{"formula": "amorphous InGaO_x (In/Ga = 3/1)", "case": "In atom (bonded to 5 O; to 6 O without the defect; 2.63 Å from the defect) at an O vacancy holding one H (charge +1; as H on metal; the missing O was bonded to 3 In and 1 Ga; nearest metals In at 2.1 Å, In at 2.1 Å, Ga at 2.4 Å, In at 2.6 Å and In at 3.6 Å)", "xc": "r²SCAN", "remark": "such values missed their lab check, which had only other elements; a learned potential made the glass; the sign means little, as η is near 1", "¹¹⁵In quadrupole coupling C_Q (eQV_zz/h) [MHz]": 216, "η (EFG)": 0.99}
{"formula": "C_O with an additional H near the a-SiO2/a-InGaZnO4 interface, model 2", "case": "1.7 Å into the amorphous SiO2 from interface 1", "xc": "HSE", "remark": "one site in one model; includes a wider rearrangement of the stack; an unsure charge correction; the passivant doesn't stay bonded at the defect; a nearby site is lower; a lower state of another sort isn't counted; not checked against measurements", "ΔE_pass relative to H2 molecules, EF at mid-gap of a-InGaZnO4 (negative = exothermic) [eV]": -0.64}
{"formula": "Ir_i in amorphous TiO2", "case": "charge +3, mean over cells", "xc": "r²SCAN", "remark": "a learned potential made the glass", "atoms-in-molecules charge of Ir at the migration TS [e]": 1.34, "transition-state total magnetic moment for migration [Bohr magnetons]": 0.0, "nearest-neighbor distance of Ir at the transition state of migration [angstrom]": 1.87, "host strain energy at the saddle point of the hop [eV]": 5.89}
{"formula": "amorphous InZnO_x (In/Zn = 5/1)", "case": "nearest metal to an H on metal at an O vacancy holding one H (charge -1; with two electrons trapped on metals)", "xc": "LAK ΔSCF on r2SCAN geometries", "remark": "not checked against measurements; a learned potential made the glass; most sites may ionize in a larger cell; some sites aren't minima in HSE06; most sites are probably less stable than at charge +1", "1σ of the In 3d CLS (N = 11 sites with In as that atom) [eV]": 0.31}